Calculated properties

| Formula | Space group | System | Theory | Remark | Result | observed |
|---|---|---|---|---|---|---|
| MoNbSe8W2 | Pmm2 | - | LDA+SOC | - | density of states within about 0.4 eV of the Fermi level 0.344 states/eV per atom | - |
| Ge2SeSnTe2 | P3m1 | (11-20) facet, 8.4 Å thick | HSE06@PBE | - | computed band gap 1.08 eV | - |
| Al2AsP | Pmn21 | neutral As-on-P antisite defect, 32-atom supercell, elemental reference states | DFT (PBEsol) | - | formation energy 0.29 eV | - |
| rutile HfO2 | P42/mnm | (001) facet, 19.4 Å thick | r2SCAN meta-GGA | - | electron affinity 1.64 eV | HfO2 (phase not stated): electron affinity = 2.7 eV |
| TiP-type ZrAs | P63/mmc | - | DFT (PBEsol) | - | lattice constant a 3.785 Å; lattice constant c 12.84 Å; density 6.926 g/cm³; mean distance to the nearest neighbour 2.680 Å; shortest distance between two atoms 2.648 Å | a = 3.8, c = 12.87 Å (hexagonal) |
| NiPtSi2 | Pm | Ge-for-Si substitution (next to 2 Ni, 4 Pt and 5 Si), 8.33% Ge doping | r2SCAN+SOC | - | density of states within about 0.4 eV of the Fermi level 0.262 states/eV per atom | - |
| Ca3CdO4 | P4/mmm | (110) surface, 7.1 Å film | DFT (PBEsol) | - | ionization potential 4.21 eV | - |
| CrB-type NiZr | - | (110) facet, 12.5 Å thick | EAM (force field) | - | surface energy 2.37 J/m² | - |
| InSe | R3m | - | GLLB-SC | - | computed smallest direct gap 0.856 eV | smallest direct gap = 1.35 eV (rhombohedral) |
| zinc-blende NSc | F-43m | (110) facet, 5.1 Å thick | DFT (PBEsol) | - | computed band gap 1.17 eV | bulk NSc (Fm-3m): band gap = 0.9 eV |
| GeC3O8 | C2 | B substituting for C (site 2 of 2), 1 in 6 | DFT (PBEsol) | - | computed widest gap near the Fermi level 4.081 eV; computed gap between filled and empty levels 0.000 eV | - |
| BiSbTe3 | P21/m | ultrathin sheet, 1 layer thick | DFT-LDA | - | electron affinity 4.59 eV | - |
| I4PbSn | P2/m | ultrathin sheet, 3-layer-thick film | PBE+D3(BJ) | - | ionization potential 5.87 eV | - |
| FeB-type SiTi | - | neutral Ti vacancy, 32-atom simulation cell, Ti-rich chemical potentials | r2SCAN meta-GGA | - | formation energy 3.47 eV | - |
| AsGa3P2 | P3m1 | S-for-P substitution (site 2 of 2), 1-in-8 replacement | WC | doubtful: it includes the strain energy of another functional's geometry | substitution energy 0.40 eV | - |
| zinc-blende HgSe | F-43m | (110) facet, 8.9 Å thick | TPSS | - | computed band gap 0.68 eV | bulk HgSe (F-43m): band gap = 0.0 eV (zero-gap material) |
| Ba2O6PbSn | I4/m | - | DFT (PBEsol) | - | formation energy -2.04 eV per atom | - |
| BaCaNbO6Ti | P4mm | - | DFT (PBE) | - | density of states within about 0.4 eV of the Fermi level 0.215 states/eV per atom | - |
| molybdomenite (O3PbSe) | - | - | HSE06@PBE | - | computed smallest direct gap 3.897 eV | band gap = 3.17 eV |
| MoS3SeW | Cm | ultrathin sheet, 3-layer-thick film | PBE+D3(BJ) | doubtful | electron affinity 4.94 eV | - |
| BN | - | Si-for-B substitution in a sheet, biaxially strained in plane by +1.6%, doped at 1 in 16 | DFT (PBEsol) | - | lattice constant a 2.544 Å; height between the outermost atoms 0.931 Å; mean distance from the doped site to its 3 nearest neighbours 1.716 Å; change in area per atom 0.000 % | - |
| HfRu | - | (110) film, about 11 Å thick, with Li for the outermost Hf | PBEsol+SOC | - | work function 3.91 eV | - |
| zinc-blende InN | - | (110) facet, 5.3 Å thick | DFT (PBEsol) | - | surface energy 1.50 J/m² | - |
| AgAu | P4/mmm | - | DFT (PBE) | doubtful: it includes the strain energy of another functional's geometry | formation energy -0.04 eV per atom | Ag0.5Au0.5 (alloy, Fm-3m): formation enthalpy = -0.95 kcal/mol (solid solution) |
| N3Nb2Ta | R32 | (10-10) facet, 8.9 Å thick | DFT (PBE) | - | mean distance to the nearest neighbour 2.158 Å; distance between the film's outermost nuclei 7.233 Å; shortest distance between two atoms 2.047 Å | - |
| In2SeTe | P4/mmm | - | MACE-MPA-0 (machine-learned potential) | - | volume 28.9 Å³ per atom | - |
| γ-N3Nb4 | I4/mmm | - | DFT (PBEsol) | - | lattice constant a 4.360 Å; lattice constant c 8.577 Å | a = 4.386, c = 8.683 Å (γ) |
| O3SnZn | C2/m | (100) facet, 6.3 Å thick | DFT (PBE) | - | ionization potential 6.22 eV | - |
| CoFe2V | P4/mmm | (110) facet, 8.1 Å thick | DFT (PBEsol) | doubtful | density of states within about 0.2 eV of the Fermi level 1.047 states/eV per atom; spin polarisation near the Fermi level -58.76 %; largest spin moment on one atom 2.079 μB | - |
| MnO6Sr2Ti | P4/mmm | - | DFT (PBEsol) | not the ground state; doubtful | density of states within about 0.4 eV of the Fermi level 0.113 states/eV per atom; spin polarisation near the Fermi level 81.94 % | - |
| bcc Fe | - | (110) facet, 4.0 Å thick | optB88-vdW | - | work function 4.76 eV | work function = 5 eV (single crystal, (110) face) |
| rhombohedral AlLaO3 | R-3c | (11-20) facet, 8.0 Å thick | PET-OMat-S (machine-learned potential) | - | surface energy 1.14 J/m² | - |